DFT results

formula  system  functional  remark  reaction entropy at 298 K and 1 bar [J/(mol K)]  zero-point contribution to the reaction enthalpy [kJ/mol]
gas-phase oxidative addition Mo(CH2CHCH2)Cp(CO) + CH3CH2I → Mo(CH2CHCH2)(C2H5)CpI(CO)  -  ωB97X-D3(BJ)  -  -200.4  11.0
gas-phase oxidative addition of SiH2Cl2 to Ru(tmm)(CO)2 to give RuH(SiHCl2)(tmm)(CO)2  tmm: trimethylenemethane  ωB97X-D3(BJ)  a species has a lower, rearranged form; the bond is only partly broken in the product  -179.1  6.6
gas-phase formation of GeCl3NHNH2 and HCl from GeCl4 and N2H4 by protonolysis  -  ωB97X-D3(BJ)  -  5.1  -11.6
oxidative addition reaction RhCl(CO) + H2O → RhH(OH)Cl(CO) in the gas phase  -  ωB97X-D3(BJ)  -  -135.6  3.1
the gas-phase protolysis RhCl(PF3)2 + HCOOH → Rh(HCOO)(PF3)2 + HCl  -  ωB97X-D3(BJ)  -  -40.8  -10.6
the gas-phase protolysis Ga(CH3)3 + H2O2 → Ga(CH3)2(OOH) + CH4  -  ωB97X-D3(BJ)  -  -9.9  0.3
gas-phase reaction Hf(CH3)2Cp2 + SiH3OH → Hf(OSiH3)(CH3)Cp2 + CH4  second reactant: a molecular model of a lone silanol, in its smallest model; surface modeled: silica  ωB97X-D3(BJ)  -  -21.6  2.7
metathesis reaction MoF5 + AlCl3 → MoClF4 + AlCl2F in the gas phase  -  ωB97X-D3(BJ)  -  1.9  1.4